amorphous InGaZnO4 (cooled at 3 K/ps), O atom (bonded to 1 In and 2 Ga; 3.18 Å from the defect) at interstitial H (charge +1; as a hydroxyl; nearest metals Ga at 2.3 Å, Ga at 2.6 Å, In at 2.8 Å, In at 3.1 Å and In at 3.1 Å) | DFT (r2SCAN) (remark: such values missed their lab check; a learned potential made the glass) | ¹⁷O quadrupolar coupling constant C_Q: 3.67 MHz | asymmetry parameter η of the electric field gradient tensor: 0.32